Simulation summary

| Formula | Symmetry | Theory | Electron band mass [m_0] |
|---|---|---|---|
| C22H26O4 | P-1 | r2SCAN+rVV10 | 3.00 |